Computed values

perovskite BaTiO3 with 1 Mg for Ti and 2 La for Ba in 8 formula units, lowest arrangement found, stress-free, space group Cm
functional: r2SCAN+rVV10
remark: not checked against measurements
mean bond length of Ba: 2.838 Å
shortest bond of Ba: 2.744 Å
effective coordination number of Ba: 11.9
largest displacement of Ba from its ideal site: 0.09 Å
mean bond length of La: 2.693 Å
shortest bond of La: 2.501 Å

perovskite BaZrO3 with 1 Y for Zr and 1 Nb for Zr in 8 formula units, lowest arrangement found, stress-free, space group P4/m
functional: r2SCAN+rVV10
remark: not checked against measurements
mean bond length of Ba: 2.944 Å
shortest bond of Ba: 2.767 Å
effective coordination number of Ba: 11.4
largest displacement of Ba from its ideal site: 0.01 Å
mean bond length of Zr: 2.102 Å
shortest bond of Zr: 2.042 Å